Calculated properties

Task: estimate the r2SCAN+rVV10 result for K2Sb4S7 in C2/c.
Answer: centre of gravity of the occupied S 3p states with respect to the top of the valence band -2.23 eV

Q: What does r2SCAN meta-GGA give for TiNiP in Pnma?
A: The elastic stiffness constant C11 is 335 GPa, the elastic stiffness constant C12 is 141 GPa, the elastic stiffness constant C13 is 118 GPa, the elastic stiffness constant C22 is 329 GPa, the elastic stiffness constant C23 is 154 GPa and the elastic stiffness constant C33 is 351 GPa.

Task: estimate the r2SCAN meta-GGA result for Fe3Ga in I4/mmm.
Answer: reflectance (λ = 450 nm) 51 %, reflectance (λ = 550 nm) 52 %, reflectance (λ = 633 nm) 55 % and reflectance (λ = 650 nm) 55 %

Task: estimate the r2SCAN meta-GGA result for HoMn2Si2 in I4/mmm.
Answer: average atomic basin volume of holmium from Bader analysis 15.3 Å^3, average atomic basin volume of manganese from Bader analysis 13.0 Å^3 and average atomic basin volume of silicon from Bader analysis 18.3 Å^3

Q: What does HSE06 hybrid DFT give for Rb3NiO3 in C2/m?
A: The computed smallest valence-to-conduction band separation at the same k-point is 2.93 eV.

Q: What does r2SCAN meta-GGA give for Rb2BaBi2O7 in I4/mmm?
A: The average atomic basin volume of rubidium from Bader analysis is 25.6 Å^3, the average atomic basin volume of barium from Bader analysis is 21.7 Å^3, the average atomic basin volume of bismuth from Bader analysis is 12.8 Å^3 and the average atomic basin volume of oxygen from Bader analysis is 15.1 Å^3.

Task: estimate the r2SCAN meta-GGA result for Y2IrSn in P21/m.
Answer: density of states at the Fermi level 0.40 per eV per atom

Task: estimate the r2SCAN+U result for Na4Ni(P2O7)F2 in Imma.
Answer: mean-field estimate of the ordering temperature 26 K, paramagnetic Curie temperature θp -26 K, magnon band width 6.8 meV and maximum spin wave speed c_max 3.6 km s⁻¹

Task: estimate the r2SCAN+rVV10 result for C12H24MnN10O10 in P-1.
Answer: E_hull 164 meV atom⁻¹, cohesion energy 4.53 eV per atom and density 1.76 g/cm3

Q: What does r2SCAN meta-GGA give for VNi4P16 in C2/c?
A: The bulk modulus B is 130 GPa.

Q: What does r2SCAN+U give for LaCu3Mn4O12 in Im-3?
A: The mean atomic volume is 9.8 Å^3/atom.

Task: estimate the r2SCAN+rVV10 result for Ni3CoSe8 in C2/m.
Answer: hyperbolic bandwidth 0.00 eV and mean imaginary part of the interband dielectric function from 800 to 2500 nm 31

Task: estimate the r2SCAN meta-GGA result for Y2AuGa in P4/mmm.
Answer: average atomic basin volume of yttrium from Bader analysis 16.4 Å^3, average atomic basin volume of gold from Bader analysis 30.3 Å^3 and average atomic basin volume of gallium from Bader analysis 28.9 Å^3

Task: estimate the r2SCAN+rVV10 result for K2Li2NpSe4 in C2/m.
Answer: formation energy from the elements -1.56 eV per atom

Q: What does r2SCAN meta-GGA give for Zr2Rh5Si in Pbam?
A: The NN Rh–Si separation is 2.50 Å and the NN Zr–Rh separation is 2.68 Å.

Q: What does r2SCAN meta-GGA give for Y3Ag2Ga9 in Immm?
A: The Y 4d PDOS at EF (states/eV/Y atom) is 0.85, the Ag 4d PDOS at EF (states/eV/Ag atom) is 0.091, the Ga 4s PDOS at EF (states/eV/Ga atom) is 0.068 and the Ga 4p PDOS at EF (states/eV/Ga atom) is 0.23.

Q: What does r2SCAN meta-GGA give for La3Mg7Ag4 in C2/m?
A: The real part of the dielectric constant at a wavelength of 633 nm is -12 and the ε2 at 633 nm is 14.

Task: estimate the r2SCAN meta-GGA result for SrCu2In3 in Cmcm.
Answer: worst-axis ρ0λ 66.1 ×10⁻¹⁶ Ω m²

Task: estimate the r2SCAN meta-GGA result for ScCoGe in P4/nmm.
Answer: net magnetization 0.00 Bohr magnetons per atom

Task: estimate the r2SCAN meta-GGA result for Mg3Ag2Al in P4/mmm.
Answer: imaginary part of the interband dielectric function at 0.5 eV 105, imaginary part of the interband dielectric function at 0.75 eV 40, imaginary part of the interband dielectric function at 1 eV 43, imaginary part of the interband dielectric function at 1.25 eV 45, imaginary part of the interband dielectric function at 1.5 eV 46 and imaginary part of the interband dielectric function at 2 eV 18

Task: estimate the r2SCAN meta-GGA result for PtCu4Au in Pmmm.
Answer: average Pt Bader charge -0.58 e, average Cu Bader charge 0.25 e and average Au Bader charge -0.44 e

Q: What does r2SCAN meta-GGA give for Ni15GaGe4 in P4/mmm?
A: The worst-axis ρ0λ is 47.3 ×10⁻¹⁶ Ω m² and the spin polarisation of the current is 27 %.

Task: estimate the r2SCAN meta-GGA result for CaMnRhGe2 in I-4m2.
Answer: net magnetization 0.00 Bohr magnetons per atom

Task: estimate the HSE06 hybrid DFT result for Rb4CdSi2O7 in P-1.
Answer: computed Eg 3.89 eV

Q: What does r2SCAN meta-GGA give for Hf2ZrBi in P21/m?
A: The mean imaginary part of the interband dielectric function from 800 to 2500 nm is 30.

Task: estimate the r2SCAN meta-GGA result for Sr2LaBiO6 in R-3.
Answer: m* of holes parallel to the (001) plane 3.0 m_e and effective mass of holes in the c direction 3.8 m_e

Q: What does r2SCAN meta-GGA give for La2SiO5 (lanthanum oxyorthosilicate) in C2/c?
A: The effective mass of holes in the a direction is 2.8 m_e, the hole effective mass along the b axis is 12 m_e and the effective hole mass along the ab-plane normal is 13 m_e.

Q: What does r2SCAN meta-GGA give for SrCuAu in P-6m2?
A: The DOS at the Fermi level (SOC included) is 0.40 per eV per atom.

Task: estimate the r2SCAN meta-GGA result for Fe5SiB2 in I4/mcm.
Answer: mean atomic volume 9.9 Å^3/atom

Q: What does r2SCAN meta-GGA give for Ba3In2Sn4 in C2/m?
A: The mean atomic volume is 34.6 Å^3/atom.

Task: estimate the r2SCAN meta-GGA result for Cu2GaAlO4 in P-3m1.
Answer: modulus of rigidity (G) 76.0 GPa, Young's modulus (Y) 200 GPa, Poisson coefficient 0.32, density 5.75 g/cm3, bulk modulus B 173 GPa and universal elastic anisotropy (AU) 2.4

Q: What does r2SCAN+rVV10 give for C4H16CoN11O3 in C2/c?
A: The splitting of the top two valence bands is 0.00 eV.